DFT results

Hf3ZrS8 in R-3m, electrons in the conduction band by HSE06+SOC -> Seebeck coefficient at 600 K (doping 1e+18 per cm³) -630 μV/K, Seebeck coefficient at 600 K (doping 1e+19 per cm³) -433 μV/K, Seebeck coefficient at 600 K (doping 1e+20 per cm³) -242 μV/K, Seebeck coefficient at 600 K (doping 1e+21 per cm³) -88 μV/K
C6H4N10S2Zn in C2/c, electrons by r2SCAN+SOC (remark: The undoped crystal's own electrons and holes change the coefficient by 10 μV/K or more up to 10¹⁸ per cm³ at 900 K, and the second set's often at heavier doping and lower temperature too. Those values hang on the gap, and on giving electrons and holes the same relaxation time. r2SCAN usually makes a gap too narrow. HSE06 gives these bands a gap of 2.39 eV) -> Seebeck coefficient at 600 K (doping 1e+18 per cm³) -701 μV/K, Seebeck coefficient at 600 K (doping 1e+19 per cm³) -503 μV/K, Seebeck coefficient at 600 K (doping 1e+20 per cm³) -305 μV/K, Seebeck coefficient at 600 K (doping 1e+21 per cm³) -110 μV/K
ScGaAl2O6 in C2/c, holes by r2SCAN+SOC -> Seebeck coefficient at 600 K (doping 1e+18 per cm³) 767 μV/K, Seebeck coefficient at 600 K (doping 1e+19 per cm³) 568 μV/K, Seebeck coefficient at 600 K (doping 1e+20 per cm³) 371 μV/K, Seebeck coefficient at 600 K (doping 1e+21 per cm³) 180 μV/K
OsSi2 in C2/m, electrons by r2SCAN+SOC (remark: The undoped crystal's own electrons and holes change the coefficient by 10 μV/K or more up to 10²⁰ per cm³ at 300 K, up to 10²⁰ at 600 K and up to 10²¹ at 900 K, and the second set's often at heavier doping and lower temperature too. Those values, of which some even have their sign reversed, hang on the overlap, and on giving electrons and holes the same relaxation time. HSE06 gives these bands a gap of 0.24 eV) -> Seebeck coefficient at 600 K (doping 1e+18 per cm³) 42 μV/K, Seebeck coefficient at 600 K (doping 1e+19 per cm³) 41 μV/K, Seebeck coefficient at 600 K (doping 1e+20 per cm³) 24 μV/K, Seebeck coefficient at 600 K (doping 1e+21 per cm³) -62 μV/K
ringwoodite (Mg2SiO4), positive charge carriers (holes) by HSE06+SOC -> Seebeck coefficient at 600 K (doping 1e+18 per cm³) 900 μV/K, Seebeck coefficient at 600 K (doping 1e+19 per cm³) 701 μV/K, Seebeck coefficient at 600 K (doping 1e+20 per cm³) 503 μV/K, Seebeck coefficient at 600 K (doping 1e+21 per cm³) 304 μV/K
K2S5 in P212121, positive charge carriers (holes) by r2SCAN+SOC -> Seebeck coefficient at 600 K (doping 1e+18 per cm³) 725 μV/K, Seebeck coefficient at 600 K (doping 1e+19 per cm³) 527 μV/K, Seebeck coefficient at 600 K (doping 1e+20 per cm³) 329 μV/K, Seebeck coefficient at 600 K (doping 1e+21 per cm³) 138 μV/K
SrGeWO6 in P312, positive charge carriers (holes) by HSE06+SOC -> Seebeck coefficient at 600 K (doping 1e+18 per cm³) 869 μV/K, Seebeck coefficient at 600 K (doping 1e+19 per cm³) 671 μV/K, Seebeck coefficient at 600 K (doping 1e+20 per cm³) 473 μV/K, Seebeck coefficient at 600 K (doping 1e+21 per cm³) 276 μV/K
Y3GaC in Pm-3m, positive charge carriers (holes) by HSE06+SOC -> Seebeck coefficient at 600 K (doping 1e+18 per cm³) -24 μV/K, Seebeck coefficient at 600 K (doping 1e+19 per cm³) -21 μV/K, Seebeck coefficient at 600 K (doping 1e+20 per cm³) 13 μV/K, Seebeck coefficient at 600 K (doping 1e+21 per cm³) 76 μV/K
GaZr2(PO4)3 in R-3c, electrons in the conduction band by HSE06+SOC (remark: The electrons are so heavy that they may hop rather than move in bands, which the calculation assumes) -> Seebeck coefficient at 600 K (doping 1e+18 per cm³) -794 μV/K, Seebeck coefficient at 600 K (doping 1e+19 per cm³) -596 μV/K, Seebeck coefficient at 600 K (doping 1e+20 per cm³) -398 μV/K, Seebeck coefficient at 600 K (doping 1e+21 per cm³) -200 μV/K
Pb5ZrTi4O15 in Cmm2, electrons in the conduction band by r2SCAN+SOC -> Seebeck coefficient at 600 K (doping 1e+18 per cm³) -667 μV/K, Seebeck coefficient at 600 K (doping 1e+19 per cm³) -468 μV/K, Seebeck coefficient at 600 K (doping 1e+20 per cm³) -270 μV/K, Seebeck coefficient at 600 K (doping 1e+21 per cm³) -75 μV/K
BiMgO(AsO4) in P-1, electrons by r2SCAN+SOC -> Seebeck coefficient at 600 K (doping 1e+18 per cm³) -715 μV/K, Seebeck coefficient at 600 K (doping 1e+19 per cm³) -517 μV/K, Seebeck coefficient at 600 K (doping 1e+20 per cm³) -320 μV/K, Seebeck coefficient at 600 K (doping 1e+21 per cm³) -132 μV/K
VO(PO4) in P4/n, holes by HSE06+SOC (remark: The holes are so heavy that they may hop rather than move in bands, which the calculation assumes) -> Seebeck coefficient at 600 K (doping 1e+18 per cm³) 889 μV/K, Seebeck coefficient at 600 K (doping 1e+19 per cm³) 691 μV/K, Seebeck coefficient at 600 K (doping 1e+20 per cm³) 492 μV/K, Seebeck coefficient at 600 K (doping 1e+21 per cm³) 293 μV/K
B1 TmSb, electrons in the conduction band by r2SCAN+SOC (remark: The undoped crystal's own electrons and holes change the coefficient by 10 μV/K or more up to 10²⁰ per cm³ at 300 K, up to 10²¹ at 600 K and up to 10²¹ at 900 K, and the second set's often at heavier doping and lower temperature too. Those values hang on the overlap, and on giving electrons and holes the same relaxation time. r2SCAN can close a real gap. In the DFT code and without spin-orbit coupling, HSE06 gives these bands no gap) -> Seebeck coefficient at 600 K (doping 1e+18 per cm³) -13 μV/K, Seebeck coefficient at 600 K (doping 1e+19 per cm³) -13 μV/K, Seebeck coefficient at 600 K (doping 1e+20 per cm³) -14 μV/K, Seebeck coefficient at 600 K (doping 1e+21 per cm³) -19 μV/K
Bi2WO6 in Aea2, holes by r2SCAN+SOC -> Seebeck coefficient at 600 K (doping 1e+18 per cm³) 765 μV/K, Seebeck coefficient at 600 K (doping 1e+19 per cm³) 567 μV/K, Seebeck coefficient at 600 K (doping 1e+20 per cm³) 370 μV/K, Seebeck coefficient at 600 K (doping 1e+21 per cm³) 180 μV/K
Ba2SrSnS4 in Imma, positive charge carriers (holes) by r2SCAN+SOC -> Seebeck coefficient at 600 K (doping 1e+18 per cm³) 722 μV/K, Seebeck coefficient at 600 K (doping 1e+19 per cm³) 524 μV/K, Seebeck coefficient at 600 K (doping 1e+20 per cm³) 328 μV/K, Seebeck coefficient at 600 K (doping 1e+21 per cm³) 142 μV/K
C10H10LiNO3 in C2, electrons in the conduction band by HSE06+SOC -> Seebeck coefficient at 600 K (doping 1e+18 per cm³) -756 μV/K, Seebeck coefficient at 600 K (doping 1e+19 per cm³) -557 μV/K, Seebeck coefficient at 600 K (doping 1e+20 per cm³) -358 μV/K, Seebeck coefficient at 600 K (doping 1e+21 per cm³) -150 μV/K
La2OTe2 in Ibam, positive charge carriers (holes) by HSE06+SOC -> Seebeck coefficient at 600 K (doping 1e+18 per cm³) 471 μV/K, Seebeck coefficient at 600 K (doping 1e+19 per cm³) 286 μV/K, Seebeck coefficient at 600 K (doping 1e+20 per cm³) 125 μV/K, Seebeck coefficient at 600 K (doping 1e+21 per cm³) 52 μV/K
HoAgSn in P63mc, positive charge carriers (holes) by hybrid DFT (HSE06) -> Seebeck coefficient at 600 K (doping 1e+18 per cm³) -20 μV/K, Seebeck coefficient at 600 K (doping 1e+19 per cm³) -20 μV/K, Seebeck coefficient at 600 K (doping 1e+20 per cm³) -19 μV/K, Seebeck coefficient at 600 K (doping 1e+21 per cm³) 11 μV/K
GaAl4P5 in Imm2, electrons in the conduction band by r2SCAN+SOC -> Seebeck coefficient at 600 K (doping 1e+18 per cm³) -558 μV/K, Seebeck coefficient at 600 K (doping 1e+19 per cm³) -362 μV/K, Seebeck coefficient at 600 K (doping 1e+20 per cm³) -177 μV/K, Seebeck coefficient at 600 K (doping 1e+21 per cm³) -63 μV/K
Ag2CuAsS4 in I-4, electrons in the conduction band by HSE06+SOC -> Seebeck coefficient at 600 K (doping 1e+18 per cm³) -394 μV/K, Seebeck coefficient at 600 K (doping 1e+19 per cm³) -214 μV/K, Seebeck coefficient at 600 K (doping 1e+20 per cm³) -124 μV/K, Seebeck coefficient at 600 K (doping 1e+21 per cm³) -72 μV/K
KAl(BH4)4 in Fddd, holes by HSE06+SOC -> Seebeck coefficient at 600 K (doping 1e+18 per cm³) 786 μV/K, Seebeck coefficient at 600 K (doping 1e+19 per cm³) 588 μV/K, Seebeck coefficient at 600 K (doping 1e+20 per cm³) 390 μV/K, Seebeck coefficient at 600 K (doping 1e+21 per cm³) 198 μV/K
Pt3Bi2Se2 in I213, positive charge carriers (holes) by HSE06+SOC -> Seebeck coefficient at 600 K (doping 1e+18 per cm³) -10 μV/K, Seebeck coefficient at 600 K (doping 1e+19 per cm³) -10 μV/K, Seebeck coefficient at 600 K (doping 1e+20 per cm³) -10 μV/K, Seebeck coefficient at 600 K (doping 1e+21 per cm³) -9 μV/K
BaZrTeO6 in P-31c, positive charge carriers (holes) by r2SCAN+SOC -> Seebeck coefficient at 600 K (doping 1e+18 per cm³) 770 μV/K, Seebeck coefficient at 600 K (doping 1e+19 per cm³) 572 μV/K, Seebeck coefficient at 600 K (doping 1e+20 per cm³) 374 μV/K, Seebeck coefficient at 600 K (doping 1e+21 per cm³) 178 μV/K
MgBeSe2 in I-42d, electrons in the conduction band by r2SCAN+SOC -> Seebeck coefficient at 600 K (doping 1e+18 per cm³) -464 μV/K, Seebeck coefficient at 600 K (doping 1e+19 per cm³) -270 μV/K, Seebeck coefficient at 600 K (doping 1e+20 per cm³) -108 μV/K
LiY(BH4)4 in P-42m, electrons in the conduction band by HSE06+SOC -> Seebeck coefficient at 600 K (doping 1e+18 per cm³) -737 μV/K, Seebeck coefficient at 600 K (doping 1e+19 per cm³) -539 μV/K, Seebeck coefficient at 600 K (doping 1e+20 per cm³) -341 μV/K, Seebeck coefficient at 600 K (doping 1e+21 per cm³) -147 μV/K
NaBa3BiO6 in R-3c, holes by r2SCAN+SOC -> Seebeck coefficient at 600 K (doping 1e+18 per cm³) 778 μV/K, Seebeck coefficient at 600 K (doping 1e+19 per cm³) 580 μV/K, Seebeck coefficient at 600 K (doping 1e+20 per cm³) 382 μV/K, Seebeck coefficient at 600 K (doping 1e+21 per cm³) 190 μV/K
SrSi2O5 in Cmce, positive charge carriers (holes) by HSE06+SOC -> Seebeck coefficient at 600 K (doping 1e+18 per cm³) 719 μV/K, Seebeck coefficient at 600 K (doping 1e+19 per cm³) 521 μV/K, Seebeck coefficient at 600 K (doping 1e+20 per cm³) 323 μV/K, Seebeck coefficient at 600 K (doping 1e+21 per cm³) 133 μV/K
BaAuScSe3 in P21/m, positive charge carriers (holes) by r2SCAN+SOC (remark: The undoped crystal's own electrons and holes change the coefficient by 10 μV/K or more up to 10¹⁹ per cm³ at 600 K and up to 10²⁰ at 900 K, and the second set's often at heavier doping and lower temperature too. Those values, of which some even have their sign reversed, hang on the gap, and on giving electrons and holes the same relaxation time. r2SCAN usually makes a gap too narrow. HSE06 gives these bands a gap of 0.87 eV) -> Seebeck coefficient at 600 K (doping 1e+18 per cm³) 90 μV/K, Seebeck coefficient at 600 K (doping 1e+19 per cm³) 331 μV/K, Seebeck coefficient at 600 K (doping 1e+20 per cm³) 176 μV/K, Seebeck coefficient at 600 K (doping 1e+21 per cm³) 35 μV/K
Ta3Ga2 in P4/mbm, electrons in the conduction band by r2SCAN+SOC (remark: The undoped crystal's own electrons and holes change the coefficient by 10 μV/K or more up to 10²¹ per cm³ at 300 K, up to 10²¹ at 600 K and up to 10²¹ at 900 K, and the second set's often at heavier doping and lower temperature too. Those values, of which some even have their sign reversed, hang on the overlap, and on giving electrons and holes the same relaxation time. HSE06 gives these bands no gap) -> Seebeck coefficient at 600 K (doping 1e+18 per cm³) 17 μV/K, Seebeck coefficient at 600 K (doping 1e+19 per cm³) 17 μV/K, Seebeck coefficient at 600 K (doping 1e+20 per cm³) 17 μV/K, Seebeck coefficient at 600 K (doping 1e+21 per cm³) 19 μV/K
C9H7NaO7 in P-1, positive charge carriers (holes) by HSE06+SOC -> Seebeck coefficient at 600 K (doping 1e+18 per cm³) 702 μV/K, Seebeck coefficient at 600 K (doping 1e+19 per cm³) 504 μV/K, Seebeck coefficient at 600 K (doping 1e+20 per cm³) 305 μV/K, Seebeck coefficient at 600 K (doping 1e+21 per cm³) 104 μV/K
Al2(PO4)(OH)3 in C2/m, holes by r2SCAN+SOC -> Seebeck coefficient at 600 K (doping 1e+18 per cm³) 781 μV/K, Seebeck coefficient at 600 K (doping 1e+19 per cm³) 583 μV/K, Seebeck coefficient at 600 K (doping 1e+20 per cm³) 385 μV/K, Seebeck coefficient at 600 K (doping 1e+21 per cm³) 190 μV/K
In2S in P31m, holes by r2SCAN+SOC (remark: The undoped crystal's own electrons and holes change the coefficient by 10 μV/K or more up to 10²⁰ per cm³ at 300 K, up to 10²⁰ at 600 K and up to 10²¹ at 900 K, and the second set's often at heavier doping and lower temperature too. Those values hang on the overlap, and on giving electrons and holes the same relaxation time. r2SCAN can close a real gap. HSE06 gives these bands no gap) -> Seebeck coefficient at 600 K (doping 1e+18 per cm³) 54 μV/K, Seebeck coefficient at 600 K (doping 1e+19 per cm³) 55 μV/K, Seebeck coefficient at 600 K (doping 1e+20 per cm³) 64 μV/K, Seebeck coefficient at 600 K (doping 1e+21 per cm³) 57 μV/K